Calculated properties

SiGe (110) on top of InSb (110) was studied in r2SCAN+rVV10, where its ideal work of separation equals 1.44 J m-2, its shortest film–substrate distance equals 2.55 Å and its interface dipole (ID) equals 0.84 eV.